HSE06 (on a learned potential's structures, which DFT didn't relax again where its forces were small, with any size correction from that potential's own relaxations, and in HSE06's lattice) run on trirutile MgTa2O6 finished: lowest barrier to long-range interstitial Cu migration with the HSE06 hybrid functional = 0.48 eV
r2SCAN run on Pd16SiBi7 in I4/mmm finished: atomic volume = 18.2 Å³ per atom
the study of adsorption in HSE06+D4 (starting from r²SCAN+rVV10's structures) run on Cs2ZrSnTe4 in Pbcm, (100) surface finished: E_ads of CO (HSE06+D4) = -0.25 eV
DD-RSH-CAM with spin-orbit coupling run on radium tungsten sulfide (RaWS4) in P4/nbm, no. 125 finished: calculated difference between the lowest direct and fundamental band gaps (E_dir − E_g) in DD-RSH-CAM = 0.31 eV
r2SCAN run on tantalum tungsten nitride (Ta35WN18) in Cm, no. 8, (11-1) face finished: surface energy γ = 2.96 J m⁻²
r²SCAN+rVV10 run on In7GeCAs7S32 in P1, no spin finished: ρ_calc = 3.43 g/cc, cohesive energy of the solid = 3.38 eV/atom
HSE06 run on magnesium scandium nitride (Mg3ScN3) in P6_3/mmc, no. 194 finished: calculated band gap = 3.13 eV
r2SCAN run on MnFe3Al4 intermetallic in I4/mmm, no. 139, (112) face finished: electron work function = 4.40 eV
r²SCAN+rVV10 run on mercury beryllium telluride (HgBe3Te4) in Pmn2_1, no. 31, (010) face finished: surface energy γ = 0.42 J m⁻²
LDA run on V2Re intermetallic in I4/mmm, no. 139, (102) face finished: electron work function = 4.66 eV
r2SCAN run on IrSn2 intermetallic in Im-3m, no. 229 (remark: the magnetic order is undecided) finished: magnetization M = 0.00 μB per atom
r2SCAN run on chalcopyrite In0.5Ga0.5P in I-42d, no. 122 finished: shallow-donor binding energy in the hydrogenic effective-mass approximation = 9.7 meV, donor Bohr radius = 60.6 angstrom, effective static dielectric constant seen by a point charge = 12.2
r2SCAN run on Ga2ZrSe2S2 in R3m, no. 160 finished: ρ_calc = 4.33 g/cc, ΔE vs. competing phases = 2 meV atom⁻¹, cohesive energy of the solid = 4.35 eV/atom
r²SCAN+U, scaled to measurement run on MgZnSiO4 in Pnma finished: E_em(Mn²⁺) from r²SCAN+U = 1.92 eV
r2SCAN run on RbKHf6Ti9C12O6 in P312 finished: bulk modulus = 162 GPa
r²SCAN+rVV10 run on Te24O49 in P1 finished: formation enthalpy = -1.10 eV/atom
r2SCAN run on Ni3Cd2Sn intermetallic in P6/mmm, no. 191 finished: formation enthalpy = -0.09 eV/atom
r2SCAN run on ordered MgTe0.5Se0.5 in I-42d, no. 122 finished: bulk modulus = 43 GPa
r²SCAN+rVV10 run on Ti5Os8Sn3 in Pm-3m finished: formation enthalpy = -0.46 eV/atom
r2SCAN run on molybdenum oxide (Mo2O3) in Pbcn, no. 60 finished: bulk modulus = 280 GPa
HSE06 run on radium titanium nitride (RaTiN2) in P4/nmm, no. 129 finished: calculated min. direct gap = 2.00 eV, calculated E_g (with SOC) = 1.46 eV
HSE06 run on magnesium molybdenum nitride (MgMoN2) in P-6m2, no. 187 finished: calculated band gap = 0.75 eV
HSE06 run on actinium tantalum oxide (AcTaO4) in P2_1/c, no. 14 finished: atomic volume = 14.3 Å³ per atom
r²SCAN+rVV10 run on Bi3Fe5O12 in Ia-3d finished: bulk modulus = 155 GPa